Calculated properties

compound; symmetry; case; method; remark; result
Sr3Al2WO9; P-3m1; hole carriers; r2SCAN+SOC; -; "thermoelectric power at 900 K and a carrier density of 1e+18 cm⁻³ 828 μV K⁻¹; thermoelectric power at 900 K and a carrier density of 1e+19 cm⁻³ 630 μV K⁻¹; thermoelectric power at 900 K and a carrier density of 1e+20 cm⁻³ 433 μV K⁻¹; thermoelectric power at 900 K and a carrier density of 1e+21 cm⁻³ 244 μV K⁻¹"
AuPO4 (gold(III) phosphate); C2/c; hole carriers; r2SCAN+SOC; -; "thermoelectric power at 900 K and a carrier density of 1e+18 cm⁻³ 832 μV K⁻¹; thermoelectric power at 900 K and a carrier density of 1e+19 cm⁻³ 633 μV K⁻¹; thermoelectric power at 900 K and a carrier density of 1e+20 cm⁻³ 435 μV K⁻¹; thermoelectric power at 900 K and a carrier density of 1e+21 cm⁻³ 234 μV K⁻¹"
BaP3; C2/m; -; DFT-r2SCAN; -; "1D u_rms(Ba) at 0 K 0.041 Å; 1D u_rms(P) at 0 K 0.053 Å"
Ba3W2O9; R-3c; inner-shell 1s electrons of O atoms, reference: IrO2, in space group 136; DFT-r2SCAN; -; "electron binding energy with the valence band edge Ev taken as zero 528.07 eV; XPS binding energy shift -1.93 eV; initial-state shift -3.33 eV; BE shift due to core-hole screening 1.40 eV"
Na2U2O7; C2/m; -; DFT-r2SCAN; -; "centre of the most intense infrared absorption band 419 cm^-1; intensity of the strongest infrared line 1482 km/mol; infrared intensity sum 8892 km/mol; highest LO frequency of the IR-active modes 886 cm^-1"
TaOI2; C2/m; -; r2SCAN and r2SCAN+rVV10; -; static εr 20.2
Cs2Li14Pb3O14; Immm; electrons; r2SCAN+SOC; -; "thermoelectric power at 600 K and a carrier density of 1e+18 cm⁻³ -523 μV K⁻¹; thermoelectric power at 600 K and a carrier density of 1e+19 cm⁻³ -326 μV K⁻¹; thermoelectric power at 600 K and a carrier density of 1e+20 cm⁻³ -148 μV K⁻¹; thermoelectric power at 600 K and a carrier density of 1e+21 cm⁻³ -40 μV K⁻¹"
LiYSeS; R3m; -; DFT-r2SCAN; without LO-TO splitting; highest phonon wavenumber at q = 0 (without LO–TO splitting) 296 cm^-1
Au2AsP2; C2/m; electrons; r2SCAN+SOC; The undoped crystal's own electrons and holes change the coefficient by 10 μV/K or more up to 10¹⁹ per cm³ at 300 K, up to 10²⁰ at 600 K and up to 10²⁰ at 900 K, and the second set's often at heavier doping and lower temperature too. Those values hang on the overlap, and on giving electrons and holes the same relaxation time. r2SCAN can close a real gap. HSE06 gives these bands no gap; "thermoelectric power at 900 K and a carrier density of 1e+18 cm⁻³ -4 μV K⁻¹; thermoelectric power at 900 K and a carrier density of 1e+19 cm⁻³ -11 μV K⁻¹; thermoelectric power at 900 K and a carrier density of 1e+20 cm⁻³ -67 μV K⁻¹; thermoelectric power at 900 K and a carrier density of 1e+21 cm⁻³ -71 μV K⁻¹"
BaSi6N8; Imm2; -; DFT-r2SCAN; -; "fixed-lattice dE_CBM/dT at 300 K -0.27 meV/K; CBM ZPR (fixed lattice) -269 meV; fixed-lattice ΔE_CBM(300 K) -309 meV"
Sc2CoNiAl; Imm2; -; DFT-r2SCAN; -; "rms Fermi velocity 0.41 ×10⁶ m/s; Allen–Dynes logarithmically averaged phonon energy 20 meV; α²F(ω)/ω-weighted RMS phonon energy 22 meV; λ⟨(ħω)²⟩ 200 meV²; phonon energy at which the cumulative electron-phonon coupling λ(ω) reaches half its total 21 meV; ħω_max 45 meV"
Eu2BN2I; P2_1/m; -; r2SCAN and HSE06; -; "centre of the most intense infrared absorption band 1706 cm^-1; intensity of the strongest infrared line 1522 km/mol; infrared intensity sum 4059 km/mol; highest LO frequency of the IR-active modes 1757 cm^-1"